First-principles data

Calculations on the Ti<sub>5</sub>Si<sub>3</sub>(0001) slab with one Cu atom substituted at the Ti site 5.1 Å below its Si/Ti-terminated surface with rev-vdW-DF2 yield a Cu height above the topmost atoms of the clean surface of -5.12 angstrom, a Cu displacement from the ideal lattice site of 0.01 angstrom, a nearest-neighbor Cu–Si distance of 2.56 angstrom, a nearest-neighbor Cu–Ti distance of 3.11 angstrom, a Cu Bader charge of -0.23 e and a largest shift in a host atom's position of 0.09 angstrom.